Calculated properties

an extra Ga atom in amorphous TiB2, relaxed from the largest voids, mean over sites
functional: PBEsol on r2SCAN geometries
remark: the same calculation in r2SCAN missed its lab check; a learned potential made the glass; other atoms move most in some hops; the glass settled further at some sites; an estimate, as the glass settled further at some sites; single hops understate the barrier to diffusion
solution energy at the easiest hop's saddle (against bulk Ga): 2.12 eV

P atom inserted into amorphous Cu₅₀Ta₅₀, largest interstitial voids as initial sites, relaxed, arithmetic mean over sites
functional: PBEsol on r2SCAN geometries
remark: not checked against measurements; a learned potential made the glass; some hops end in hardly any well; other atoms move most in some hops
solution energy at the easiest hop's saddle (against bulk P): -0.55 eV

Zn atom inserted into amorphous Ru₄₆W₂₈N₂₆, largest interstitial voids as initial sites, relaxed, arithmetic mean over sites
functional: RPBE on r2SCAN geometries
remark: the same calculation in r2SCAN missed its lab check; a learned potential made the glass; the glass settled further at some sites; an estimate, as the glass settled further at some sites; single hops understate the barrier to diffusion
solution energy at the easiest hop's saddle (against bulk Zn): 1.54 eV

Sb atom inserted into amorphous Cu₅₀Zr₅₀, largest interstitial voids as initial sites, relaxed, arithmetic mean over sites
functional: r2SCAN meta-GGA
remark: not checked against measurements; a learned potential made the glass; other atoms move most in some hops
solution energy at the easiest hop's saddle (against bulk Sb): 0.21 eV

P atom inserted into amorphous W₂C, largest interstitial voids as initial sites, relaxed, arithmetic mean over sites
functional: PBEsol on r2SCAN geometries
remark: the same calculation in r2SCAN missed its lab check; a learned potential made the glass; an estimate, as the glass settled further at some sites; the glass settled further at some sites; single hops understate the barrier to diffusion
solution energy at the easiest hop's saddle (against bulk P): 1.53 eV

an extra Mo atom in amorphous Ru46W28N26, relaxed from the largest voids, mean over sites
functional: PBEsol on r2SCAN geometries
remark: the same calculation in r2SCAN missed its lab check; a learned potential made the glass; other atoms move most in some hops; some hops don't start from their lowest state; an estimate, as the glass settled further at some sites; single hops understate the barrier to diffusion
solution energy at the easiest hop's saddle (against bulk Mo): 1.26 eV

Be atom inserted into amorphous Ru₇₀Ta₃₀, largest interstitial voids as initial sites, relaxed, arithmetic mean over sites
functional: PBEsol on r2SCAN geometries
remark: not checked against measurements; a learned potential made the glass; some hops end in hardly any well
solution energy at the easiest hop's saddle (against bulk Be): 0.78 eV

W atom inserted into amorphous Ta₂N, largest interstitial voids as initial sites, relaxed, arithmetic mean over sites
functional: PBEsol on r2SCAN geometries
remark: the same calculation in r2SCAN missed its lab check; a learned potential made the glass; the glass settled further at some sites; a lower path may be missing; an estimate, as the glass settled further at some sites; single hops understate the barrier to diffusion
solution energy at the easiest hop's saddle (against bulk W): 2.55 eV

an extra Li atom in amorphous Ni60Nb40, relaxed from the largest voids, mean over sites
functional: PBEsol on r2SCAN geometries
remark: not checked against measurements; a learned potential made the glass; some hops don't start from their lowest state
solution energy at the easiest hop's saddle (against bulk Li): 1.97 eV

Sb atom inserted into amorphous Ta₃₆Si₁₄N₅₀, largest interstitial voids as initial sites, relaxed, arithmetic mean over sites
functional: RPBE on r2SCAN geometries
remark: the same calculation in r2SCAN missed its lab check; a learned potential made the glass; the glass settled further at some sites; an estimate, as the glass settled further at some sites; other atoms move most in some hops; single hops understate the barrier to diffusion
solution energy at the easiest hop's saddle (against bulk Sb): 3.99 eV

Na atom inserted into amorphous TaN, largest interstitial voids as initial sites, relaxed, arithmetic mean over sites
functional: PBEsol on r2SCAN geometries
remark: the same calculation in r2SCAN missed its lab check; a learned potential made the glass; an estimate, as the glass settled further at some sites; single hops understate the barrier to diffusion
solution energy at the easiest hop's saddle (against bulk Na): 2.72 eV

Ru atom inserted into amorphous Ti₃₇Al₂₇C₃₆, largest interstitial voids as initial sites, relaxed, arithmetic mean over sites
functional: PBEsol on r2SCAN geometries
remark: the same calculation in r2SCAN missed its lab check; a learned potential made the glass; the glass settled further at some sites; single hops understate the barrier to diffusion
solution energy at the easiest hop's saddle (against bulk Ru): 0.21 eV